Calculated properties

With PBE with spin-orbit coupling, self-consistent, we obtain for intermetallic Ta3MnFe2 (P4/mmm, tetragonal) a magnetic anisotropy constant K (PBE, self-consistent) of 2.30 MJ/m³ and an anisotropy energy per magnetic atom calculated self-consistently with PBE of 0.614 meV.
With PBE with spin-orbit coupling, self-consistent, we obtain for USbAs (P4/nmm, tetragonal) a magnetic anisotropy constant K (PBE, self-consistent) of 25.87 MJ/m³ and an anisotropy energy per magnetic atom calculated self-consistently with PBE of 11.864 meV.
With PBE with spin-orbit coupling, self-consistent, we obtain for potassium bismuth iron oxide (KBiFe2O5) (P4/mmm, tetragonal) a magnetic anisotropy constant K (PBE, self-consistent) of -4.01 MJ/m³ and an anisotropy energy per magnetic atom calculated self-consistently with PBE of -1.468 meV.